Simulation summary

formula	system	theory	remark	result
intermediate in the aqueous oxidation of the Si-H bond of Si(GeH3)2F-H (a cluster model of SiGe) by peracetic acid	3 further explicit waters, etchant at 1 mol/L, multistep oxidation; at this point: adduct	ωB97M-V/SMD//B3LYP-D4	-	Wiberg bond index of the Si–H bond to the leaving group 0.90; IAO charge on the central Si atom 0.85 e; leaving H atom charge (IAO) -0.18 e; Wiberg bond index of the newly formed Si–O bond 0.40
intermediate in the aqueous oxidation of the Si-H bond of SiH(SiH3)2-H (a cluster model of silicon) by H2O2 with NH3	3 further explicit waters, etchant at 1 mol/L, its parts already together, multistep oxidation; at this point: adduct	ωB97M-V/SMD//B3LYP-D4	-	Wiberg bond index of the Si–H bond to the leaving group 0.91; IAO charge on the central Si atom 0.37 e; leaving H atom charge (IAO) -0.16 e; Wiberg bond index of the newly formed Si–O bond 0.30
second intermediate in the aqueous cleavage of the Si-H bond of Si(SiH3)(NH2)(OH)-H (a cluster model of silicon with nitrogen) by F⁻	3 further explicit waters, etchant at 1 mol/L, associative path; at this point: adduct	ωB97M-V/SMD//B3LYP-D4	-	Wiberg bond index of the Si–H bond to the leaving group 0.84; IAO charge on the central Si atom 1.26 e; leaving H atom charge (IAO) -0.23 e; Wiberg bond index of the newly formed Si–F bond 0.45
first intermediate in the aqueous cleavage of the Si-H bond of SiH(GeH3)2-H (a cluster model of SiGe) by OH⁻	3 further explicit waters, etchant at 1 mol/L, associative path; at this point: adduct	ωB97M-V/SMD//B3LYP-D4	-	Wiberg bond index of the Si–H bond to the leaving group 0.90; IAO charge on the central Si atom 0.65 e; leaving H atom charge (IAO) -0.17 e; Wiberg bond index of the newly formed Si–O bond 0.45
second transition state in the aqueous cleavage of the Si-H bond of Si(OH)F2-H by HF2⁻	3 further explicit waters, etchant at 1 mol/L, associative path; at this point: Si-F forms and H transfer	ωB97M-V/SMD//B3LYP-D4	-	Wiberg bond index of the Si–H bond to the leaving group 0.80; IAO charge on the central Si atom 1.73 e; leaving H atom charge (IAO) -0.28 e; Si-F WBO (bond being formed) 0.19
second transition state in the aqueous cleavage of the Si-H bond of SiH(SiH3)2-H (a cluster model of silicon) by HO2⁻ (keeping its O-O bond)	3 further explicit waters, etchant at 1 mol/L, associative path; at this point: Si-H breaks and H transfer	ωB97M-V/SMD//B3LYP-D4	-	Wiberg bond index of the Si–H bond to the leaving group 0.23; IAO charge on the central Si atom 0.56 e; leaving H atom charge (IAO) -0.28 e
the second transition state in the aqueous cleavage of the Si-H bond of Si(OH)3-H by OH⁻	3 further explicit waters, etchant at 1 mol/L, associative path; at this point: Si-H breaks	ωB97M-V/SMD//B3LYP-D4	-	Wiberg bond index of the Si–H bond to the leaving group 0.25; IAO charge on the central Si atom 1.82 e; leaving H atom charge (IAO) -0.53 e
intermediate in the aqueous cleavage of the Si-H bond of Si(GeH3)2(OH)-H (a cluster model of SiGe) by HF	3 further explicit waters, etchant at 1 mol/L, associative path; at this point: adduct	ωB97M-V/SMD//B3LYP-D4	-	Wiberg bond index of the Si–H bond to the leaving group 0.87; IAO charge on the central Si atom 0.98 e; leaving H atom charge (IAO) -0.19 e; Wiberg bond index of the newly formed Si–F bond 0.36
second transition state in the aqueous cleavage of the Si-H bond of Si(SiH3)(SnH3)(OH)-H (a cluster model of SiGeSn) by HF	3 further explicit waters, etchant at 1 mol/L, associative path; at this point: Si-H breaks and H transfer	ωB97M-V/SMD//B3LYP-D4	-	Wiberg bond index of the Si–H bond to the leaving group 0.36; IAO charge on the central Si atom 0.94 e; leaving H atom charge (IAO) -0.29 e
transition state in the aqueous cleavage of the Si-H bond of SiH-H on an edge of a ten-atom cage cut from silicon and capped with H, as on a (100) face (a cluster model of silicon) by water	3 further explicit waters, in pure water, direct path with no adduct; at this point: Si-O forms, Si-H breaks and 4 H transfers	ωB97M-V/SMD//B3LYP-D4	-	Wiberg bond index of the Si–H bond to the leaving group 0.40; IAO charge on the central Si atom 0.64 e; leaving H atom charge (IAO) -0.30 e; Si-O WBO (bond being formed) 0.63
intermediate in the aqueous oxidation of the Si-H bond of SiH3-H by HO2⁻	3 further explicit waters, etchant at 1 mol/L, multistep oxidation; at this point: adduct	ωB97M-V/SMD//B3LYP-D4	-	Wiberg bond index of the Si–H bond to the leaving group 0.91; IAO charge on the central Si atom 0.64 e; leaving H atom charge (IAO) -0.20 e; Wiberg bond index of the newly formed Si–O bond 0.30
transition state in the aqueous cleavage of the Si-H bond of SiH(SiH3)2-H (a cluster model of silicon) by HF with HCl	3 further explicit waters, etchant at 1 mol/L, its parts already together, direct path with no adduct; at this point: Si-F forms, Si-H breaks and 3 H transfers	ωB97M-V/SMD//B3LYP-D4	-	Wiberg bond index of the Si–H bond to the leaving group 0.43; IAO charge on the central Si atom 0.51 e; leaving H atom charge (IAO) -0.26 e; Si-F WBO (bond being formed) 0.36
first transition state in the aqueous oxidation of the Si-H bond of Si(SiH3)(OH)2-H (a cluster model of silicon) by HO2⁻	3 further explicit waters, etchant at 1 mol/L, multistep oxidation; at this point: Si-O forms	ωB97M-V/SMD//B3LYP-D4	-	Wiberg bond index of the Si–H bond to the leaving group 0.81; IAO charge on the central Si atom 1.23 e; leaving H atom charge (IAO) -0.26 e; Si-O WBO (bond being formed) 0.22
intermediate in the aqueous oxidation of the Si-H bond of SiH(SiH3)2-H (a cluster model of silicon) by HO2⁻	1 further explicit water, etchant at 1 mol/L, multistep oxidation; at this point: adduct	ωB97M-V/SMD//B3LYP-D4	-	Wiberg bond index of the Si–H bond to the leaving group 0.90; IAO charge on the central Si atom 0.40 e; leaving H atom charge (IAO) -0.17 e; Wiberg bond index of the newly formed Si–O bond 0.35
second transition state in the aqueous cleavage of the Si-H bond of Si(OSiH3)3-H (a cluster model of silicon's native oxide) by water (helped by ethylenediamine)	3 further explicit waters, etchant at 1 mol/L, associative path; at this point: Si-H breaks and 2 H transfers	ωB97M-V/SMD//B3LYP-D4	-	Wiberg bond index of the Si–H bond to the leaving group 0.23; IAO charge on the central Si atom 1.81 e; leaving H atom charge (IAO) -0.29 e
first transition state in the aqueous oxidation of the Si-H bond of Si(GeH3)(OH)2-H (a cluster model of SiGe) by HO2⁻	3 further explicit waters, etchant at 1 mol/L, multistep oxidation; at this point: Si-O forms	ωB97M-V/SMD//B3LYP-D4	-	Wiberg bond index of the Si–H bond to the leaving group 0.82; IAO charge on the central Si atom 1.26 e; leaving H atom charge (IAO) -0.25 e; Si-O WBO (bond being formed) 0.18
aqueous Si(GeH3)2F-H	before any attack on the bond shown by the dash	ωB97M-V/SMD//B3LYP-D4	-	Wiberg bond index of the Si–H bond to the leaving group 0.92; IAO charge on the central Si atom 0.81 e; leaving H atom charge (IAO) -0.15 e; highest occupied molecular orbital (HOMO) energy -9.451 eV; E_LUMO (possibly a diffuse state) 0.925 eV
transition state in the aqueous oxidation of the Si-H bond of Si(SiH3)3-H (a cluster model of silicon) by peracetic acid	3 further explicit waters, etchant at 1 mol/L, one-step oxidation; at this point: Si-O forms, H-O forms, Si-H breaks, O-O breaks and 2 H transfers	ωB97M-V/SMD//B3LYP-D4	probably too high, as this functional overestimates saddles with a long O-O bond	Wiberg bond index of the Si–H bond to the leaving group 0.62; IAO charge on the central Si atom 0.04 e; leaving H atom charge (IAO) 0.02 e; Si-O WBO (bond being formed) 0.12
first transition state in the aqueous cleavage of the Si-H bond of Si(SiH3)(NH2)(OH)-H (a cluster model of silicon with nitrogen) by HF	3 further explicit waters, etchant at 1 mol/L, associative path; at this point: Si-F forms and Si-O forms	ωB97M-V/SMD//B3LYP-D4	-	Wiberg bond index of the Si–H bond to the leaving group 0.84; IAO charge on the central Si atom 1.16 e; leaving H atom charge (IAO) -0.21 e